formula  system  method  remark  log10(k/s⁻¹) from the adsorbed state at 25 °C  log10(k/s⁻¹) from the adsorbed state at 250 °C  log10(k/s⁻¹) from the adsorbed state at 600 °C
chlorinated monoclinic HfO2(-111), with 2.3 terminal Cl and 6.9 bridging Cl per nm²  etch step *HfCl2 + *O + HF(g) + HF(g) → *HfCl2-F + *O-H + HF(g) (HF splitting its H-F bond over HfCl2 and O, with a second HF as the proton's relay), at a site where one Hf atom starts bonded to O at 1.98, O at 2.03, O at 2.06, O at 2.17, O at 2.31, Cl at 2.42, Cl at 2.73 Å, 1.31 nm² cell  transition-state theory on r2SCAN+rVV10  not checked against measurements; a higher saddle may lie on the way; includes the strain of a crowded layer  -8.9  -0.7  3.6